compound; space group; system; theory; remark; result
rhombohedral CuCPS; R3m, #160; -; AM05; without LO-TO splitting; ω_max(Γ) 1466 cm-1
orthorhombic Ti4Zr2GeAs2; Amm2, #38; -; AM05; -; near-Fermi-level density of states (DOS, window half-width ≈ 0.2 eV) 0.554 states/eV per atom
orthorhombic V2CuO6; Amm2, #38; -; PBEsol; doubtful; hole conductivity effective mass (directional harmonic mean) 3.196 m0
tetragonal ordered HgBeS1.5Te0.5; P4mm, #99; -; r2SCAN; -; "ρ_calc 6.478 g cm⁻³; mean nearest-neighbor separation 2.387 Å; cell parameter a 3.236 Å; unit cell dimension c 15.74 Å; mean radius of the first coordination shell around the beryllium site 2.378 Å"
cubic TaHfF6; Fm-3m, #225; on the lattice of HfVF6; r2SCAN; doubtful: a missing or small moment may come from starting with too little spin, or none; computed band-gap energy 0.00 eV
ScRhPtSn; I-4m2; -; PET-OMAD-S (machine-learned potential); -; "arithmetic mean of the Voigt and Reuss shear moduli 61.61 GPa; Hill Young's modulus EH 163.7 GPa; elastic tensor component C11 216.7 GPa; elastic tensor component C12 120.2 GPa; elastic tensor component C13 135.5 GPa; elastic tensor component C33 217.3 GPa"
monoclinic Mo2ZrSe4Te2; Cm, #8; +3% biaxial strain in the (010) plane; rVV10; -; atomic volume 25.6 Å3/atom
TiMo3Se2Te6; P3m1; -1.5% biaxial strain in the (0001) plane; rev-vdW-DF2; -; atomic volume 23.9 Å3/atom
rhombohedral SrLi2Na2P2; R-3m, #166; -; LC-ωPBE; -; computed band-gap energy 6.20 eV
cubic Cu4AgTa; F-43m, #216; -; r2SCAN; -; "ρ_calc 11.41 g cm⁻³; mean nearest-neighbor separation 2.546 Å; cell parameter a 6.812 Å; average distance from the Ag site to its 16 nearest neighbors 2.855 Å"
monoclinic NiLaBaSbO6; Cm, #8; at 8 GPa; PBEsol+U; -; net magnetization 0.20 μB/atom
trigonal MnBaO3; P-3m1, #164; -; PBEsol; not the ground state; net magnetization 0.60 μB/atom
cubic InLiCs2Cl6; Fm-3m, #225; -; WC; -; conduction-band effective mass 0.48 m0
Mg5Zr4; I4/mmm; +2% biaxial strain in the (110) plane, other dimensions held; r2SCAN+D3(BJ); -; computed band-gap energy 0.00 eV
monoclinic Zn3LiKO4; Cm, #8; -; r2SCAN; -; heat of formation -1.72 eV per atom
rhombohedral MnNa2TeO6; R3, #146; spins alternating (10-10) planes; PBEsol; -; "maximum local spin moment 2.651 Bohr magnetons; energy relative to the FM-initialized state -7.77 meV per Mn atom"